bond-breaking step MoCl5* → MoCl4* + Cl* on oxygen-precovered molybdenum (110), 10.7 O nm⁻², slab cell with a surface area of 1.12 nm² by harmonic transition-state theory on optB88-vdW//rev-vdW-DF2 (remark: the same calculation in rev-vdW-DF2 missed its lab check on clean surfaces' barriers; it may split as it lands; a ligand has nearly left the adsorbed molecule; the layer has a lower arrangement that the search missed; the layer rearranges into a higher form than its reference, and a lower one may exist; further bonds break past the saddle) -> log₁₀(k_−1/s⁻¹), reverse step, per site with θ = 1 for each reacting adsorbate, T = 300 °C -5.0